DFT results

cubic gallium arsenide (F-43m, no. 216), gold on the gallium sublattice at the Ga-core 30° Shockley partial dislocation, Burgers vector 1/6⟨112⟩, line along ⟨110⟩, glide plane (111), core structure: glide set, with its core atoms paired along the line, one defect per 16.0 Å of line by HSE06 on r2SCAN geometries (remark: not checked against measurements) -> charge transition level ε(-1/-2) in the bulk, relative to the VBM 0.70 eV
SiC (P63mc), Ni on Si's site at the threading edge (a-type) dislocation, 4H polytype, Burgers vector 1/3⟨11-20⟩, line along [0001], glide plane (1-100), lowest core structure found, one defect per 10.1 Å of line by r²SCAN (remark: not checked against measurements) -> core-site defect level (0/-1) above bulk Ev 0.98 eV, charge transition level ε(+1/0) in the bulk, relative to the VBM 0.34 eV, charge transition level ε(0/-1) in the bulk, relative to the VBM 0.76 eV, charge transition level ε(-1/-2) in the bulk, relative to the VBM 2.15 eV
cubic silicon (Fd-3m, no. 227), O_Si at a 60-degree perfect dislocation, Burgers vector 1/2⟨110⟩, line along ⟨110⟩, glide plane (111), core structure: glide set, with a 5/7 ring and its core atoms paired along the line, one defect per 15.4 Å of line by r²SCAN (remark: not checked against measurements) -> charge transition level ε(0/-1) in the bulk, relative to the VBM 0.55 eV